Y2C electride (R-3m) / MS0 / enthalpy of formation: -0.38 eV/atom
PdRuP (F-43m) / BLYP / incompressibility: 163 GPa
sulvanite-type VCu3Te4 / RS-DDH / calculated lowest direct band-gap energy E_dir: 1.354 eV
Na2N3Br (P4/mbm) / PET-OMat-S (machine-learned potential) / mean atomic volume: 17.9 Å³ per atom
Ga3MgBa (I-4m2) / PET-MAD-S 1.6 (machine-learned potential) / incompressibility: 43 GPa
K3Cs5S2Se2 (Cm), uniaxial strain ∥ [100]: +1.2% / hybrid DFT (HSE06) / calculated bandgap energy: 2.77 eV
Ga4PAs2Sb (Pmm2) / PET-MAD-S 1.6 (machine-learned potential) / incompressibility: 62 GPa
Cd4SSe2Te (R3m) / PET-OMat-S (machine-learned potential) / second-order elastic constant C44: 13.40 GPa / Poisson's ratio (Hill): 0.341 / vL (polycrystal): 3.490 km/s / polycrystalline transverse sound velocity: 1.716 km/s / Debye temperature (elastic): 183.7 K
AlCa3N3 (P4/mmm) / DFT-PBEsol / mean atomic volume: 15.8 Å³ per atom
hexagonal TiB2 / DFT-PBEsol / phonon-limited basal-plane resistivity at 300 K: 5.972 μΩ cm / phonon-limited resistivity along the c axis at 300 K: 7.513 μΩ cm / electron-phonon coupling strength λ: 0.116 / electron mean free path at 300 K: 40.58 nm; vs experimental value: resistivity = 9 μΩ cm (298 K), resistivity = 6.5 μΩ cm (single crystal, along c, 293 K)
Ga2NiBa (R-3m), in the BaIrGa2 lattice / DFT-PBEsol / calculated bandgap energy: 0.00 eV
In3BiSe6 (Pm) / rVV10 / reciprocal of the direction-averaged inverse hole effective mass: 0.512 m_e
WZn3N4 (I-42m), (100) in-plane biaxial strain of -3%, no out-of-plane cell relaxation / hybrid DFT (HSE06) / calculated lowest direct band-gap energy E_dir: 3.544 eV
Zn2Si2As3P (C2) / r²SCAN50 / calculated bandgap energy: 3.83 eV
BeTe (F-43m) / DFT (r2SCAN) / Poisson's ratio (Hill): 0.213 / vL (polycrystal): 4.824 km/s / polycrystalline transverse sound velocity: 2.913 km/s / Debye temperature (elastic): 338.7 K
Heusler GaCu2Sc / DFT (r2SCAN) / enthalpy of formation: -0.41 eV/atom
MgAu3In2 (P-3m1) / DFT (r2SCAN) / density: 11.83 g/cm³ / mean nearest-neighbour distance: 2.830 angstrom / lattice parameter along the a axis: 4.614 angstrom / unit cell dimension c: 6.430 angstrom / mean bond length between the Au site and its 8 nearest neighbours: 2.929 angstrom
In2CuAg3 (Pm), shear strain of +1.5% between the [001] and [010] directions / DFT (LDA) / DOS within ~0.2 eV of EF: 0.257 states/eV per atom / energy difference ΔE with respect to the unstrained lattice: 0.543 meV per atom / τ_shear: 0.586 GPa
Ga5P2As2Sb (R3m) / DFT (r2SCAN) / enthalpy of formation: -0.39 eV/atom
stannite-type ZnCu2SiS4 / r²SCAN+SOC / CBM effective mass: 0.24 m_e
Sr3Ga2O6 (I4/mmm) / DFT (r2SCAN) / reciprocal of the direction-averaged inverse hole effective mass: 1.120 m_e
Eu2GaAl (R3m) / optB86b-vdW+U / DOS within ~0.2 eV of EF: 0.658 states/eV per atom / mean carrier speed at the Fermi energy: 2.769 10⁵ m/s / spin polarisation near the Fermi level: 6.93 % / largest on-site spin moment: 6.851 μ_B
zincblende MgTe / hybrid DFT (HSE06) (remark: without LO-TO splitting) / highest phonon wavenumber at q = 0 (without LO–TO splitting): 238 cm^-1; vs experimental value: MgTe (phase not stated): zone-centre TO phonon = 235 cm⁻¹ (300 K, Raman spectroscopy)
Ag8Mn (I4/mmm) / SevenNet-l3i5 (machine-learned potential) (remark: not the ground state) / enthalpy of formation: 0.06 eV/atom
Ga2CdSiAs4 (I-42m) / hybrid DFT (HSE06) / CBM effective mass: 0.07 m_e
Si6CSn2Ge3 (C2), -1.6% biaxial strain in the (001) plane / DFT-PBEsol / lowest optical-branch frequency at the BZ center (negative for an imaginary mode): 65.38 cm^-1
Zn4Sn3GeN8 (P1), at 15 GPa / hybrid DFT (HSE06) / mean atomic volume: 11.9 Å³ per atom
Pb2Sn2SeSTe2 (Pm) / hybrid DFT (HSE06) / energy relative to the composition-weighted average of PbSnSTe and PbSnSeTe in their P21/m forms: 1.060 meV per atom
SiC3 (P31m) / PET-OMAD-S (machine-learned potential) / incompressibility: 285 GPa
Sn3NbSe8 (P2/m) / DFT (LDA) (remark: doubtful: it includes the strain energy of another functional's geometry) / enthalpy of formation: -0.42 eV/atom
GaSb3Se4Te2 (R3m), (0001) in-plane biaxial strain of +1.6%, no out-of-plane cell relaxation / HISS / calculated lowest direct band-gap energy E_dir: 0.787 eV
AlLi2NaF6 (R-3) / hybrid DFT (HSE06) / calculated lowest direct band-gap energy E_dir: 10.05 eV